HSE06 predicts that a Sn atom occupying a Sb lattice site (SnSb) (site 1 of 2) in In6NPSb4 [No. 25] (1-in-8 replacement) has a substitution energy of 0.92 eV. r2SCAN predicts that Pt3Rh2Ir2Fe2 [No. 8] (remark: not the ground state; doubtful: it includes the strain energy of another functional's geometry) has an energy of mixing from Fe2Ir4Pt3 and Fe2Rh4Pt3 in the C2/m structure of 0.021 meV/atom. HISS predicts that a (010) slab of BiSc2SbO8 [No. 65] (6.9 Å thick) has a calculated smallest direct gap of 3.527 eV. r2SCAN gives Li4RbCsAs2 [No. 25] a calculated widest gap near the Fermi level of 1.042 eV and a calculated gap between filled and empty levels of 1.042 eV.